crystal  system  method  remark  result
Si(001)-(2×1) with all other surface sites capped by H  reaction SiH3CH3(g) → SiH3* + CH3* (dissociative adsorption) at neighbouring atoms of two dimers in one row (bare Si and bare Si), 2.36 nm² cell  transition-state theory on r2SCAN+rVV10  this method missed its lab check on barriers  lg(r/s⁻¹) per free surface site, gas → TS, 1 Torr, 400 °C -4.0; lg(r/s⁻¹) per free surface site, gas → TS, 1 Torr, 600 °C -2.7; lg(r/s⁻¹) per free surface site, gas → TS, 1 Torr, 800 °C -1.8; lg(r/s⁻¹) per free surface site, gas → TS, 1 Torr, 1000 °C -1.2; log₁₀ of the first-order rate constant for reaction from the adsorbed state, in s⁻¹, at 400 °C 4.4; log₁₀ of the first-order rate constant for reaction from the adsorbed state, in s⁻¹, at 600 °C 6.1
otherwise H-covered Si(110)  reaction SiH3CH3(g) → SiH2CH3* + H* (dissociative adsorption) at two bonded surface atoms (bare Ge and bare Ge), 1.25 nm² cell  transition-state theory on rev-vdW-DF2//r2SCAN+rVV10  r2SCAN+rVV10 missed its lab check on barriers  lg(r/s⁻¹) per free surface site, gas → TS, 1 Torr, 400 °C -1.7; lg(r/s⁻¹) per free surface site, gas → TS, 1 Torr, 600 °C -0.9; lg(r/s⁻¹) per free surface site, gas → TS, 1 Torr, 800 °C -0.3; lg(r/s⁻¹) per free surface site, gas → TS, 1 Torr, 1000 °C 0.1; log₁₀ of the first-order rate constant for reaction from the adsorbed state, in s⁻¹, at 400 °C 6.1; log₁₀ of the first-order rate constant for reaction from the adsorbed state, in s⁻¹, at 600 °C 7.5
amorphous SiO2 with 4.1 F per nm²  etch step (*O)SiF3 + CHF3(g) → *OCHF2 + SiF4(g) (CHF3 breaking the last Si-O back bond; once the site has reacted with 1 HF), at the Si that starts bonded to F at 1.56, F at 1.57, F at 1.57 and O at 1.61 Å, whose 1.61 Å bond breaks, 1.45 nm² cell  transition-state theory on RPBE//r2SCAN+rVV10  r2SCAN+rVV10 missed its lab check on barriers; one patch of a glass that a learned potential made; one site of one small amorphous model; the surface is metastable, as it has a lower form  common logarithm of the rate in s⁻¹ per empty site for crossing the barrier from the gas at 1 Torr and 25 °C -53.9; common logarithm of the rate in s⁻¹ per empty site for crossing the barrier from the gas at 1 Torr and 250 °C -30.4; common logarithm of the rate in s⁻¹ per empty site for crossing the barrier from the gas at 1 Torr and 600 °C -17.7
clean Ge(001)-2×1  reaction SiHCl3(g) → SiCl3* + H* (dissociative adsorption) at the two atoms of one dimer (bare Ge and bare Ge), 2.56 nm² cell  transition-state theory on HSE06-D3(BJ)//r2SCAN+rVV10  r2SCAN+rVV10 missed its lab check on barriers  lg(r/s⁻¹) per free surface site, gas → TS, 1 Torr, 300 °C 0.7; lg(r/s⁻¹) per free surface site, gas → TS, 1 Torr, 400 °C 0.8; lg(r/s⁻¹) per free surface site, gas → TS, 1 Torr, 500 °C 0.9; log₁₀ of the first-order rate constant for reaction from the adsorbed state, in s⁻¹, at 300 °C 6.4; log₁₀ of the first-order rate constant for reaction from the adsorbed state, in s⁻¹, at 400 °C 7.2; log₁₀ of the first-order rate constant for reaction from the adsorbed state, in s⁻¹, at 500 °C 7.8
β-Si3N4(0001) with 6.0 NH2 and 6.0 NH per nm²  etch step (*N)2(*NH)GeF + HF(g) → (*N)2GeF2···*NH2 (HF adding across the Ge-N back bond (to *NH); Ge in place of the reacting Si atom), 1.50 nm² cell  transition-state theory on r2SCAN+rVV10  this method missed its lab check on barriers; a higher saddle may lie on the way  common logarithm of the rate in s⁻¹ per empty site for crossing the barrier from the gas at 1 Torr and 250 °C -0.2; common logarithm of the rate in s⁻¹ per empty site for crossing the barrier from the gas at 1 Torr and 600 °C 0.8; base-10 logarithm of the first-order rate constant in s⁻¹ for reaction of the adsorbed reactant at 25 °C -4.6; base-10 logarithm of the first-order rate constant in s⁻¹ for reaction of the adsorbed reactant at 250 °C 2.7; base-10 logarithm of the first-order rate constant in s⁻¹ for reaction of the adsorbed reactant at 600 °C 6.6